Simulation summary

formula & space group & case & method & result \\
\hline
Ba$_2$AgAuIn & Imm2 & - & r2SCAN meta-GGA & density 7.405 g/cm³; mean nearest-neighbor separation 3.151 Å \\
WCo$_2$ & Fd-3m & FM state & TM & density of electronic states g(E) within roughly 0.2 eV on either side of the Fermi level 1.571 states/eV per atom; spin polarisation near the Fermi level -15.65 %; largest atomic spin magnetic moment 0.423 μ_B \\